{"compound": "Zr3V", "space_group": "Fm-3m", "method": "PBEsol", "remark": "doubtful: it includes the strain energy of another functional's geometry", "alloy formation energy referenced to the Im-3m phases of vanadium and zirconium [meV per atom]": 135.6}